1. Ag3CuIn3 (P63/mmc), (10-10) surface, 14.4 Å film: HSE06 (remark: doubtful: it includes the strain energy of another functional's geometry) specific surface energy 0.58 J m⁻²
2. (0 1 0) monoclinic Sr₂Pt₂InSn₃ surface (Cm, #8), film 4.4 angstroms in thickness: r2SCAN specific surface energy 0.88 J m⁻²
3. (1 0 0) tetragonal Cd₂SeTe surface (P4/nmm, #129), film 8.3 angstroms in thickness: PBEsol+D3(BJ) (remark: doubtful: it includes the strain energy of another functional's geometry) specific surface energy 0.48 J m⁻²
4. Y5CN4 (R-3m), (11-20) surface, 6.9 Å film: PBEsol specific surface energy 2.08 J m⁻²
5. (112̄0) rhombohedral Y₂PdSe surface (R3̄m, #166), film 3.9 angstroms in thickness: r2SCAN specific surface energy 0.97 J m⁻²
6. (1 0 0) tetragonal Ta₃Al₂ surface (P4/mbm, #127), film 17.3 angstroms in thickness: MACE-MPA-0 (machine-learned potential) specific surface energy 2.33 J m⁻²
7. (1 0 0) tetragonal Cd₂ZnSeTe₂ surface (I4̄m2, #119), film 8.8 angstroms in thickness: PET-MAD-S 1.6 (machine-learned potential) specific surface energy 0.32 J m⁻²
8. Ti3Al (P63/mmc), (10-10) surface, 9.9 Å film: rVV10 (remark: doubtful: it includes the strain energy of another functional's geometry) specific surface energy 2.24 J m⁻²
9. (0 0 1) cubic Sr₂P surface (Fd3̄m, #227), film 9.3 angstroms in thickness: HSE06 (remark: doubtful: it includes the strain energy of another functional's geometry) specific surface energy 0.42 J m⁻²
10. (1 0 0) monoclinic RuO₂ surface (C2/m, #12), film 13.8 angstroms in thickness: PBEsol specific surface energy 1.19 J m⁻²
11. Zr4RuRh (P4/mmm), (110) surface, 4.6 Å film: PET-OMAD-S (machine-learned potential) specific surface energy 1.52 J m⁻²
12. (112̄0) trigonal SrCaAu₂Ga₂ surface (P3̄m1, #164), film 9.1 angstroms in thickness: vdW-DF3-opt2 (remark: doubtful: it includes the strain energy of another functional's geometry) specific surface energy 0.99 J m⁻²
13. (112̄0) rhombohedral InAl₄N₂P₃ surface (R3m, #160), film 3.6 angstroms in thickness: SG4 (remark: doubtful: it includes the strain energy of another functional's geometry) specific surface energy 0.57 J m⁻²
14. (0 0 1) monoclinic Pt₃Sn₄ surface (C2/m, #12), film 5.4 angstroms in thickness: PBEsol specific surface energy 0.88 J m⁻²
15. (1 1 0) tetragonal AlN surface (P4₂/mnm, #136), film 16.8 angstroms in thickness: MEAM (force field) specific surface energy 1.64 J m⁻²
16. (112̄0) NiAs-type TiS surface, film 8.0 angstroms in thickness: r2SCAN specific surface energy 1.28 J m⁻²
17. (0 1 0) monoclinic SnBiSe₃ surface (P2₁/m, #11), film 4.0 angstroms in thickness: PET-OMat-S (machine-learned potential) specific surface energy 0.21 J m⁻²
18. (1 1 0) tetragonal Ti₅Zn₄Al surface (P4/mmm, #123), film 7.9 angstroms in thickness: r2SCAN specific surface energy 1.76 J m⁻²
19. (0 1 0) monoclinic InAl₂P₂As surface (Cm, #8), film 6.0 angstroms in thickness: r2SCAN specific surface energy 0.91 J m⁻²
20. CuAl11 (C2/m), (100) surface, 14.5 Å film: PBEsol specific surface energy 0.90 J m⁻²
21. (0 1 0) monoclinic BaAgBiTe₃ surface (P2₁/m, #11), film 6.8 angstroms in thickness: r2SCAN specific surface energy 0.47 J m⁻²
22. (101̄0) hexagonal LaPdPb surface (P6̄2m, #189), film 6.7 angstroms in thickness: r2SCAN specific surface energy 1.05 J m⁻²
23. LaBrI2 (P21/m), (001) surface, 22.5 Å film: HSE06 specific surface energy 0.02 J m⁻²
24. Cd2ZnS2Te (P3m1), (11-20) surface, 8.3 Å film: r2SCAN+D3(BJ) specific surface energy 0.32 J m⁻²